[r²SCAN+rVV10] KRh2As2 (I4/mmm): formation energy = -0.69 eV/atom
[r²SCAN+rVV10] 1T-TaS2: energy barrier for interlayer sliding = 2.31 meV Å⁻², interlayer sliding barrier (at the harder gap if there are two) = 2.31 meV Å⁻²
[drift-diffusion with HSE06 capture coefficients and radiative matrix elements, and fixed Auger coefficients] 10-nm-thick Ba-doped Ga24In12N36: internal quantum efficiency at 1000 A/cm² = 31.0 %
[DFT (r2SCAN)] CaScGe (I4/mmm): atomic volume = 24.7 A^3/atom
[HSE06+D3] LiBaBi (P63/mmc): magnetization M = 0.00 μB per atom
[DFT-PBE] Ba3ZrO5 (P4/mmm): crystallographic density D_x = 5.83 g/cc, energy above the convex hull of competing phases = 13 meV per atom, cohesive energy per atom = 6.00 eV/atom
[DFT (r2SCAN)] Rh6Ir3Au (P4/mmm): atomic volume = 14.2 A^3/atom
[DFT-PBE] HO–Si–CH2–Si–CH3 dimers at −1% strain: strain plus steric repulsion energy = 0.79 eV per dimer